DFT results

When a substitutional bismuth impurity at the aluminum site in corundum (aluminum(III) oxide) (charge -1, spin 1/2, about C3 symmetry, nucleus: Al with 6 O at 1.91 to 1.93 Å, 3.12 Å from the atom with the most spin) is calculated with DD-PBE0 on HSE06 geometries, the ²⁷Al nuclear quadrupole coupling constant (NQCC) is 1.89 MHz and the local spin population from Voronoi analysis is 0.000 electrons.
When Ga on Al's site next to Li on Al's site in wurtzite AlN [P63mc] (charge +1, spin 3/2, about Cs symmetry, nucleus: Al with 4 N at 1.87 to 1.90 Å, 1.9 Å from the atom with the most spin, mean of 2 alike) is calculated with HSE06 hybrid DFT, the ²⁷Al nuclear quadrupole coupling constant (NQCC) is 3.91 MHz, the nuclear quadrupole coupling asymmetry η is 0.43, the local spin population from Voronoi analysis is -0.003 electrons, the atomic s spin population ρs (PAW sphere) is -0.003 electrons, the p-orbital spin population in the atom's PAW sphere is -0.005 electrons and the d contribution to the site's PAW-sphere spin magnetisation is 0.004 electrons.